Calculated properties

formula	space group	system	method	distance between Cu and its 6 nearest O neighbours [Å]	distance between Cu and its 2 nearest Ga neighbours [Å]
α-Ga2O3	R-3c	copper interstitial defect, q = +1	HSE06	2.12	2.25